DFT results

At the HSE06 on r2SCAN geometries level, an O atom (bonded to 1 In and 2 Ga; 3.92 Å from the defect) at interstitial H (charge -1; as a hydroxyl; nearest metals In at 2.7 Å, In at 2.8 Å, In at 2.8 Å, Ga at 2.8 Å and Ga at 2.9 Å) in low-density amorphous InGaZnO4 (4.75 g/cm³) (remark: such values missed their lab check; a learned potential made the glass; it may ionize in a larger cell; metals trap two of the electrons, and in HSE06 such forms are almost never as stable as charge +1; includes a lasting rearrangement of the glass) shows a ¹⁷O quadrupole coupling constant (C_Q) of 5.30 MHz.